Calculated properties

According to DFT (PBEsol), GaAl7As8 [P-4m2] has a calculated largest gap near E_F of 1.348 eV and a calculated ε(lowest unoccupied) − ε(highest occupied) of 1.348 eV.

At the DFT (PBEsol) level, Cs₂TiCl₃Br₃ (112̄0) [R3m] (14.8 Å slab) shows a conduction band minimum below the vacuum level of 4.77 eV.

At the DFT-LDA level, NaMnP (100) [P4/nmm] (9.4 Å slab) shows a work function φ of 3.08 eV.

At the r2SCAN meta-GGA level, Si substituting for Ge (site 1 of 2) in Ni3Zn3Ge2 [Pmm2] (25% Si) shows a unit cell dimension a of 4.249 Å, a cell parameter along the b axis of 5.303 Å, a c of 4.443 Å, a mean distance between the dopant and its 12 nearest neighbours of 2.570 Å and an atomic volume change ΔΩ/Ω_0 of -1.386 %.

At the DFT (PBE) level, a neutral As vacancy (site 1 of 3) in In6PAs3Sb2 [P3m1] (36-atom cell, from the pure elements) (remark: doubtful) shows an E_f of 0.45 eV.

At the PBE+D3(BJ) level, a neutral Se-site vacancy (VSe) (site 4 of 6) in HfSnPtSe₆ [P3m1] (36-atom host supercell, chemical potentials taken from the elemental phases) shows an E_f of 3.89 eV.

According to DFT (PBEsol), Sb on the Si site (SbSi) (site 1 of 2) in ordered Sn₀.₂Si₀.₃Ge₀.₅ [C2] (1/9 substitution) has a calculated largest gap near E_F of 0.306 eV and a calculated ε(lowest unoccupied) − ε(highest occupied) of 0.000 eV.

At the DFT (PBEsol) level, HfThSi₂O₈ [I4̄m2] shows a static dielectric constant of 13.2.